First-principles data

r2SCAN+rVV10 gives the (11-20) surface of Hf2NiCu3Al2 (P3m1) (6.2 Å film) an electron work function of 4.7 eV.

rev-vdW-DF2 gives triclinic As5Te7I (P1) a calculated widest band gap in the vicinity of the Fermi level of 0.277 eV and a calculated energy of the lowest unoccupied state relative to the highest occupied state of 0.277 eV.

PBEsol predicts that MgGaAlSe2Te2 (P1) has a static dielectric constant κ of 10.

rMS-RPBEl gives a neutral Pt vacancy (next to 2 Ir and 10 Pt) in IrPt7 (Fm-3m) (32-atom cell, Ir-rich) (remark: doubtful: it includes the strain energy of another functional's geometry) a defect formation energy of 1.2 eV.

r²SCAN predicts that V3Mn2Fe (P4/mmm) (remark: doubtful) has a lattice parameter a of 2.983 Å and a lattice constant c of 8.975 Å.

rVV10 gives ZrCl2I2 (P2/c) a calculated widest band gap in the vicinity of the Fermi level of 1.989 eV and a calculated energy of the lowest unoccupied state relative to the highest occupied state of 1.989 eV.

r²SCAN predicts that a neutral vacant Si site (site 3 of 5) in rhombohedral Ge4Si7C (R3) (cell size N_atoms = 24) has an average outward breathing displacement of the defect's nearest neighbours of -0.351 Å and a maximum host-atom displacement of 0.441 Å.

r²SCAN predicts that a neutral vacant In site (site 2 of 4) in triclinic In4Ga2PAs5 (P1) (cell size N_atoms = 36) has an average outward breathing displacement of the defect's nearest neighbours of -0.278 Å and a maximum host-atom displacement of 0.474 Å.

r2SCAN+rVV10 predicts that the (101) surface of Hf2NiZnN (P4/nmm) (13.0 Å film) has an electronic density of states near the Fermi level (within about 0.2 eV) of 0.522 states/eV per atom.

PBEsol+DMFT predicts that the (100) surface of tetragonal YFeCrSi2 (I-4m2) (film thickness 7.7 Å) has a largest long-lived d-shell local moment in the paramagnetic state of 3.528 μ_B and a maximum equal-time d-shell moment of 3.752 μ_B.

r2SCAN+rVV10 gives the (001) surface of tetragonal HfNbSn (I4/mmm) (film thickness 22.7 Å) (remark: doubtful: it includes the strain energy of another functional's geometry) a specific surface energy of 1.4 J/m2.

r2SCAN+D3(BJ) gives a two-dimensional crystal of orthorhombic SrO4Cl2 (Ccce) (2 monolayers) a cleaving energy of 0.3 J/m2.